DFT results

compound & space group & case & theory & result \\
\hline
ZrTa2C2 & R-3m & no spin & r²SCAN & formation energy per atom -0.83 eV per atom \\
Cu$_{5}$NbO$_{4}$ & P-1, no. 2 & - & r²SCAN & formation energy per atom -1.20 eV per atom \\
ZnBe$_{2}$N$_{2}$ & R3m, no. 160 & - & r²SCAN & mass per unit volume 4.53 g/cm3; cohesive energy 4.50 eV per atom \\
W2Mo2Mn3 & P6/mmm & - & GGA-PBEsol & elastic shear modulus 130 GPa; Young's modulus E 341 GPa \\
SiTeSe & I2$_{1}$2$_{1}$2$_{1}$, no. 24 & - & r²SCAN+rVV10 & mass per unit volume 4.41 g/cm3; decomposition energy ΔE$_{d}$ (compound minus competing phases) 18 meV per atom; cohesive energy 3.62 eV per atom \\
Mg$_{5}$Be$_{7}$As$_{8}$ & P-42m, no. 111 & - & diffusion Monte Carlo on cohesion (with LDA's fixed nodes, against r²SCAN+rVV10) & DMC correction to E$_{coh}$ -0.34 eV per atom \\
BiPtS$_{3}$ & P-1, no. 2 & - & r²SCAN+rVV10 & average volume per atom 23.8 Å3/atom \\
LiCdGaTe$_{3}$ & C222$_{1}$, no. 20 & - & HSE & average volume per atom 31.7 Å3/atom \\